rhombohedral Sb<sub>8</sub>Te<sub>3</sub> (space group No. 166) by r2SCAN+D4 -> magnetic moment 0.00 μB/atom
hexagonal ThCo<sub>2</sub>H<sub>6</sub> (space group No. 191) by r2SCAN meta-GGA -> density 8.26 g/cm³, energy above competing phases 25 meV/atom, cohesive energy 3.60 eV/atom, states at Fermi level 0.13 per eV per atom
monoclinic Y<sub>5</sub>Mo<sub>2</sub>O<sub>12</sub> (space group No. 12) by r2SCAN meta-GGA -> formation energy -3.35 eV/atom
LaPd2In (space group P63/mmc) by the RPA on the bulk modulus (on r2SCAN's orbitals) -> bulk modulus by the RPA 91.2 GPa
orthorhombic potassium difluoroiodate (space group No. 29) by r2SCAN meta-GGA -> shear modulus 8 GPa, Young's modulus 22 GPa
orthorhombic CuMn<sub>2</sub>O<sub>6</sub> (space group No. 58) by r2SCAN+U -> largest atomic moment 2.53 μB, magnetisation 0.42 T, size of the spin polarisation at Fermi level 100 %, lead of parallel spins over the best other order -99 meV per magnetic atom
rhombohedral Sc<sub>3</sub>VO<sub>6</sub> (space group No. 148) by HSE06 hybrid DFT -> largest atomic moment 1.55 μB, magnetisation 0.20 T, lead of parallel spins over the best other order 3 meV per magnetic atom
orthorhombic Y<sub>2</sub>FeCo<sub>2</sub> (space group No. 71) by r2SCAN meta-GGA -> shear modulus 27 GPa, Young's modulus 74 GPa
(111) orthorhombic Sc<sub>2</sub>Ni<sub>2</sub>Sn surface (space group No. 65), spin-unpolarized by r2SCAN meta-GGA -> surface energy 1.27 J/m2
(010) orthorhombic BaIn<sub>4</sub>Se<sub>7</sub> surface (space group No. 31) by r2SCAN meta-GGA -> surface energy 0.45 J/m2
KBaI3 (space group R3c) by HSE06 hybrid DFT -> theoretical band gap 5.14 eV
tetragonal Nb<sub>5</sub>Si<sub>3</sub>H (space group No. 140), spin-unpolarized by r2SCAN meta-GGA -> volume 14.5 Å³/atom